| formula | space group | system | theory | remark | result |
|---|---|---|---|---|---|
| WMoSSe3 | - | neutral Se vacancy (site 2 of 3) in a sheet, 36-atom cell | r2SCAN+D3(BJ)-ATM | - | calculated widest gap in the density of states around E$_F$ 1.159 eV; calculated HOMO-LUMO gap 1.159 eV |
| CdI$_6$Sn$_2$ | C2/m, No. 12 | free-standing 2D crystal, 1 layer | rVV10 | - | E$_{vac}$ − E$_{CBM}$ 4.1 eV |
| Sn2Si5C6Ge | R3m | - | LDA | - | DOS within ~0.4 eV of E$_F$ 0.093 states/eV per atom |
| InLa$_2$Pd$_3$Si$_4$ | P$\bar{4}$m2, No. 115 | neutral Pd-on-La antisite defect (Pd$_{La}$), 30-atom cell | HSE06 | - | DOS within ~0.4 eV of E$_F$ 0.291 states/eV per atom |
| GeSc$_2$Te$_4$(100) surface | I$\bar{4}$m2, No. 119 | 14.6 Å film | HSE06 | - | calculated band gap 1.1 eV |
| Sc6In2O | Fm-3m | (111) surface, 10.3 Å film | r2SCAN | - | surface formation energy 1.3 J m-2 |
| BeH$_2$O$_2$ | P2$_1$2$_1$2$_1$, No. 19 | Se substituting for O (Se$_{O}$) (site 2 of 2), 1 in 16 | HSE06 | - | substitution energy E$_{sub}$ 4.6 eV |
| SrInAlGe2 | P3m1 | (11-20) surface, 6.5 Å film | optB88-vdW | doubtful: it includes the strain energy of another functional's geometry | surface formation energy 0.7 J m-2 |
| LaRuSn | C2/m | (001) surface, 14.9 Å film | HSE06 | - | DOS within ~0.2 eV of E$_F$ 0.237 states/eV per atom |
| AgSr$_8$(100) surface | I4/mmm, No. 139 | 20.5 Å film | PBEsol | - | DOS within ~0.2 eV of E$_F$ 1.188 states/eV per atom |
| molybdenum oxide tetrachloride | I4, No. 79 | Nb substituting for Mo (Nb$_{Mo}$), 1 in 4 | MGGAC | - | M$_{tot}$ per cell 0.998 Bohr magnetons; largest local magnetic moment (spin contribution) 0.159 Bohr magnetons |
| As$_4$P$_3$SY$_8$ | R$\bar{3}$m, No. 166 | Sb substituting for P (Sb$_{P}$), 1 in 6 | r2SCAN | - | DOS within ~0.4 eV of E$_F$ 0.163 states/eV per atom |